{"compound": "HfNbS4", "space_group": "P2/m", "method": "DFT-LDA", "density of states N(E) averaged over approximately EF ± 0.2 eV [states/eV per atom]": 0.378}
{"compound": "marcasite-type RuAs2", "space_group": "Pnnm", "system": "(100) slab, film thickness 13.6 Å", "method": "DFT-LDA", "E_vac − EF [eV]": 5.03}